Relaxed structures from a DFT study of the aqueous equilibrium [Mg(C6H6O7)(H2O)3] ⇌ [Mg(C6H5O7)(H2O)3]⁻ + H⁺; ligand, in any protonation state: citrate

They can include metastable forms and fragments. Learned potentials proposed many of the starting structures.

A dissolved species (6 C, 12 H, 1 Mg and 10 O atoms, singlet), relaxed in B3LYP-D4 in a continuum of water:
29
pbc="F F F"
Mg 0.211 -0.313 1.772
O -0.427 -0.967 -0.168
C -0.268 0.145 -1.071
C 1.214 0.194 -1.478
C 2.281 0.262 -0.378
O 1.947 0.084 0.84
O 3.454 0.47 -0.75
C -1.166 -0.126 -2.299
C -0.95 0.702 -3.558
O -0.896 2.012 -3.436
O -0.874 0.173 -4.66
C -0.671 1.438 -0.3
O -0.663 1.376 0.957
O -0.954 2.469 -0.962
H 1.43 -0.71 -2.072
H 1.378 1.052 -2.145
H -2.222 0.002 -2.005
H -1.022 -1.177 -2.582
O 0.844 0.665 3.488
O 0.882 -2.199 2.345
O -1.605 -0.837 2.641
H -1.359 -1.244 -0.148
H -0.94 2.284 -2.442
H 1.777 0.928 3.548
H 0.612 0.322 4.365
H 0.263 -2.942 2.422
H 1.661 -2.553 1.888
H -2.288 -0.153 2.727
H -1.647 -1.356 3.46

A dissolved species (6 C, 16 H, 1 Mg and 12 O atoms, singlet), relaxed in B3LYP-D4 in a continuum of water:
35
pbc="F F F"
Mg 0.84 -0.205 -2.065
O -2.251 1.54 3.354
C -1.435 0.717 2.514
C 0.034 1.145 2.696
C 1.057 0.385 1.86
O 2.028 1.028 1.376
O 0.868 -0.858 1.713
C -1.963 1.008 1.094
C -1.358 0.192 -0.04
O -0.477 0.716 -0.769
O -1.791 -0.992 -0.203
C -1.652 -0.738 3.03
O -2.118 -1.675 2.234
O -1.459 -0.972 4.214
H 0.305 1.001 3.756
H 0.1 2.22 2.482
H -1.782 2.073 0.903
H -3.048 0.832 1.097
O 0.402 1.207 -3.55
O -0.786 -1.39 -2.689
O 2.174 -1.099 -3.416
O 1.404 -1.698 -0.709
O 2.302 1.074 -1.298
H -1.961 1.423 4.274
H -2.101 -1.438 1.241
H 1.094 1.815 -3.855
H -0.079 0.937 -4.348
H -0.6 -2.293 -2.99
H -1.297 -1.479 -1.846
H 2.05 -0.957 -4.367
H 2.4 -2.038 -3.319
H 1.272 -1.428 0.251
H 2.323 -1.996 -0.769
H 2.287 1.049 -0.302
H 3.219 0.894 -1.553

A dissolved species (6 C, 14 H, 1 Mg and 11 O atoms, singlet), relaxed in B3LYP-D4 in a continuum of water:
32
pbc="F F F"
Mg 1.396 -0.468 -0.807
O -0.584 -0.088 -0.197
C -0.722 0.229 1.197
C -1.939 -0.518 1.769
C -1.946 -2.022 1.465
O -2.289 -2.828 2.351
O -1.62 -2.356 0.269
C -0.868 1.77 1.336
C -1.702 2.333 0.214
O -0.954 2.865 -0.766
O -2.917 2.312 0.163
C 0.593 -0.151 1.946
O 1.603 -0.396 1.211
O 0.588 -0.146 3.189
H -2.851 -0.098 1.313
H -1.997 -0.349 2.85
H 0.122 2.244 1.31
H -1.351 2.004 2.293
O 3.406 -0.82 -1.142
O 0.94 -0.629 -2.836
O 1.631 1.595 -1.099
O 0.992 -2.544 -0.66
H -1.054 -0.977 -0.293
H -1.524 3.184 -1.492
H 4.05 -0.564 -0.462
H 3.813 -0.585 -1.991
H 0.397 -1.368 -3.153
H 0.626 0.154 -3.315
H 0.812 2.128 -1.089
H 2.163 1.933 -1.835
H 0.09 -2.722 -0.307
H 1.095 -3.12 -1.432

A dissolved species with 12 outer waters (6 C, 36 H, 1 Mg and 22 O atoms, singlet), relaxed in B3LYP-D4 in a continuum of water:
65
pbc="F F F"
Mg -0.147 -0.223 0.295
O -1.063 -0.52 -1.636
C -0.814 0.633 -2.445
C 0.611 0.517 -3.016
C 1.763 0.362 -2.028
O 1.538 -0.046 -0.848
O 2.921 0.618 -2.445
C -1.86 0.637 -3.585
C -1.631 1.546 -4.783
O -1.361 2.816 -4.554
O -1.738 1.13 -5.93
C -0.918 1.885 -1.528
O -0.763 1.681 -0.29
O -1.115 3.01 -2.043
H 0.64 -0.373 -3.667
H 0.827 1.384 -3.654
H -2.845 0.9 -3.165
H -1.924 -0.388 -3.969
O 0.855 0.493 1.936
O 0.321 -2.239 0.694
O -1.945 -0.532 1.336
H -2.05 -0.654 -1.486
H -1.272 2.989 -3.546
H 1.84 0.426 1.977
H 0.509 0.266 2.833
H -0.035 -2.534 1.562
H 1.306 -2.339 0.728
H -2.204 0.213 1.938
H -1.869 -1.31 1.932
O -2.393 1.447 3.131
H -2.034 2.258 2.679
H -3.286 1.675 3.432
O 3.583 0.256 1.954
H 4.087 0.611 2.7
H 3.999 0.636 1.136
O -1.034 -2.479 3.068
H -1.462 -3.161 3.606
H -0.792 -1.738 3.678
O 4.646 1.18 -0.385
H 4.05 0.924 -1.135
H 5.49 0.744 -0.575
O -1.34 3.463 1.679
H -1.069 2.897 0.913
H -0.513 3.823 2.034
O -3.539 -1.032 -0.908
H -3.209 -0.894 0.006
H -3.529 -2.012 -1.037
O -0.52 -3.278 -1.773
H -0.196 -3.142 -0.856
H -0.641 -2.354 -2.068
O 3.016 -2.042 0.4
H 2.696 -1.336 -0.203
H 3.352 -1.521 1.156
O -3.222 -3.726 -1.419
H -3.357 -4.319 -0.665
H -2.24 -3.667 -1.53
O -0.418 -0.13 4.27
H -1.169 0.474 4.073
H -0.077 0.108 5.163
O 0.563 0.521 6.764
H 1.455 0.9 6.72
H 0.658 -0.251 7.345
O 3.351 1.709 -4.929
H 4.313 1.801 -4.998
H 3.2 1.305 -4.04

A dissolved species with 12 outer waters (6 C, 40 H, 1 Mg and 24 O atoms, singlet), relaxed in B3LYP-D4 in a continuum of water:
71
pbc="F F F"
Mg 0.064 0.048 -2.358
O -3.33 1.65 2.977
C -2.432 0.889 2.178
C -0.99 1.371 2.421
C 0.076 0.587 1.682
O 1.142 1.179 1.33
O -0.147 -0.633 1.461
C -2.899 1.166 0.73
C -2.225 0.384 -0.387
O -1.327 0.943 -1.081
O -2.612 -0.806 -0.58
C -2.601 -0.591 2.649
O -3.094 -1.498 1.835
O -2.377 -0.888 3.816
H -0.759 1.278 3.494
H -0.929 2.437 2.166
H -2.756 2.239 0.561
H -3.976 0.948 0.684
O -0.292 1.386 -3.901
O -1.497 -1.237 -2.992
O 1.439 -0.913 -3.559
O 0.579 -1.417 -0.924
O 1.474 1.335 -1.453
H -2.942 1.859 3.864
H -3.039 -1.254 0.848
H -0.232 2.361 -3.717
H 0.276 1.23 -4.686
H -1.231 -2.141 -3.219
H -2.037 -1.311 -2.166
H 1.708 -0.503 -4.406
H 2.2 -1.428 -3.189
H 0.384 -1.148 0.021
H 1.521 -1.647 -0.938
H 1.416 1.31 -0.472
H 2.403 1.155 -1.662
O -0.137 -3.374 2.035
H -0.276 -2.408 1.982
H -0.34 -3.688 1.129
O -0.37 -3.978 -0.731
H -1.151 -4.218 -1.251
H -0.181 -3.032 -0.939
O -2.372 2.445 5.419
H -1.829 1.679 5.728
H -3.082 2.534 6.073
O 1.175 3.889 1.113
H 1.215 2.911 1.266
H 2.03 4.118 0.72
O 2.459 -4.386 -0.831
H 1.485 -4.413 -0.929
H 2.587 -4.003 0.074
O -0.164 4.032 -3.348
H 0.751 4.347 -3.401
H -0.369 3.987 -2.374
O -0.862 3.68 -0.776
H -1.006 2.707 -0.825
H -0.127 3.797 -0.13
O 3.394 -2.386 -2.422
H 3.062 -3.129 -1.85
H 4.034 -1.908 -1.873
O 3.26 -0.571 0.943
H 3.413 -0.573 -0.015
H 2.496 0.042 1.069
O 2.648 -3.206 1.65
H 2.82 -2.261 1.43
H 1.687 -3.253 1.861
O -0.961 0.148 5.946
H -0.023 0.234 5.718
H -1.382 -0.245 5.148
O 1.568 0.629 -5.86
H 1.299 0.271 -6.721
H 2.293 1.243 -6.057
